Task: estimate the r2SCAN meta-GGA result for Co5 Cu7 (Cmmm).
Answer: formation energy per atom 0.12 eV atom⁻¹

Q: What does r2SCAN meta-GGA give for Cr2 O8 Sr3 (C2)?
A: The a is 9.632 Å, the b is 5.556 Å, the unit-cell parameter c is 7.442 Å, the mass density is 4.569 g/cc, the average distance from each atom to its closest neighbor is 1.872 Å and the conventional unit cell angle β is 115.4 deg.

Task: estimate the HSE06 hybrid DFT result for Ir1 Ti1 V2(110) (F-43m) (4.3 Å film).
Answer: work function Φ 4.49 eV

Q: What does r2SCAN+rVV10 give for a Ti atom occupying a Ru lattice site (Ti_Ru) in Cu1 O4 Ru1 (Pnc2) (1 in 4) (remark: doubtful: the cells may be in different spin or electronic states, so their differences needn't come from the stated change)?
A: The density of states within about 0.4 eV of the Fermi energy is 0.328 states/eV per atom, the spin polarisation near the Fermi level is 13.24 % and the total magnetic moment per cell is 2.026 μ_B.

Task: estimate the HSE06 hybrid DFT result for a C atom occupying a N lattice site (C_N) (next to 3 In and 3 Sc) in ordered Sc0.5In0.5N (C2/c) (1 in 16) (remark: doubtful: it includes the strain energy of another functional's geometry).
Answer: substitution energy E_sub 3.73 eV

Task: estimate the r2SCAN+rVV10 result for a Sb atom occupying a Sn lattice site (Sb_Sn) (site 1 of 2) in Se10 Sn2 Ti1 Zr2 (P3m1) (1 in 6).
Answer: substitution energy E_sub 0.89 eV

Q: What does HSE06 hybrid DFT give for a neutral Re-on-S antisite (site 4 of 4) in W2VReS8 (Imm2) (24-atom cell, from the pure elements) (remark: doubtful: it includes the strain energy of another functional's geometry)?
A: The E_f is 5.45 eV.

Task: estimate the DFT (PBEsol) result for K2 Pd3 Se4 (Fmmm).
Answer: mean atomic volume 24.9 A^3/atom

Q: What does r2SCAN meta-GGA give for Rh3 Ru1 (I4/mmm)?
A: The a is 3.794 Å and the unit-cell parameter c is 7.617 Å.

Q: What does DFT (PBEsol) give for a C atom occupying an O lattice site (C_O) (site 4 of 5) in triclinic CaGe2O5 (10% C)?
A: The total magnetic moment per cell is 2 μ_B.

Q: What does MACE-MPA-0 (machine-learned potential) give for Al2 Cu2 Ni1 (Cm)?
A: The G_Hill is 49.17 GPa, the polycrystalline Young's modulus (Hill) is 131.2 GPa, the ν (Hill average) is 0.334, the longitudinal sound velocity vl (polycrystalline) is 5.568 km s⁻¹, the isotropic aggregate VS is 2.778 km s⁻¹ and the elastic Debye temperature θD is 399.9 K.

Task: estimate the DFT (PBEsol) result for a Sb atom occupying a Te lattice site (Sb_Te) (6-fold site) in Ba1 Cu1 Te3 Y1 (Cmcm) (1 in 18) (remark: doubtful).
Answer: substitution energy E_sub 1.61 eV

Task: estimate the DFT (PBEsol) result for the (100) surface of CaAg2GaS4 (I-42m) (13.6 Å film).
Answer: work function Φ 6.16 eV

Q: What does vdW-DF3-opt1 give for C2 Ga2 Mo1 Ta3(11-20) (P3m1) (6.2 Å film) (remark: doubtful: it includes the strain energy of another functional's geometry)?
A: The surface energy γ is 2.82 J m⁻².

Task: estimate the r2SCAN+D3(BJ) result for a 2D sheet of I2 S1 Sb2 Se1 (Pm) (1 layer) (remark: doubtful).
Answer: valence band maximum below the vacuum level 5.91 eV

Task: estimate the DFT (PBEsol) result for a Ti atom occupying a Zr lattice site (Ti_Zr) in B6 Hf1 Zr2 (P6/mmm) (1 in 12).
Answer: density of states within about 0.4 eV of the Fermi energy 0.100 states/eV per atom

Q: What does r2SCAN meta-GGA give for a neutral Br-site vacancy (v_Br) in Br6 Li1 Rb2 V1 (P-3m1) (30-atom cell)?
A: The spin polarisation near the Fermi level is 100 %, the total magnetic moment per cell is 7 μ_B and the largest local spin magnetic moment μ_spin is 2.211 μ_B.

Q: What does r2SCAN meta-GGA give for a slab model of the (001) surface of Au2 Ga5 (about 10 Å thick (on the ordered crystal's own axes), with Ag for the outermost Au)?
A: The work function Φ is 4.28 eV.

Q: What does DFT (PBEsol) give for O1 Sc4 (Cmce) (remark: without LO-TO splitting)?
A: The ω_max(Γ) is 382 cm⁻¹.

Q: What does DFT-LDA give for Al1 Ga2 Zr1 (I-4m2)?
A: The density of states within about 0.4 eV of the Fermi energy is 0.311 states/eV per atom.

Task: estimate the HSE06 hybrid DFT result for a neutral N-on-C antisite (N_C) (next to 6 Hf) in C2 Hf3 N3 Zr2 (Cm) (30-atom cell, from the pure elements) (remark: doubtful: it includes the strain energy of another functional's geometry).
Answer: E_f -1.29 eV

Q: What does vdW-DF-cx give for Ag1 Al2 Li1 Se4 (I-4)?
A: The harmonic mean of the directional hole effective masses is 1.409 mₑ, the G_Hill is 15.42 GPa, the polycrystalline Young's modulus (Hill) is 41.72 GPa, the c11 is 61.80 GPa, the c12 is 38.14 GPa and the c13 is 41.89 GPa.

Task: estimate the HISS+SOC result for F3 Ir1(11-20) (R-3c) (9.9 Å film) (remark: doubtful: it includes the strain energy of another functional's geometry).
Answer: surface energy γ 1.31 J m⁻²

Q: What does GW (G0W0@r2SCAN) give for La1 Se1 Te1 Tl1 (R3m)?
A: The calculated smallest direct gap is 2.667 eV.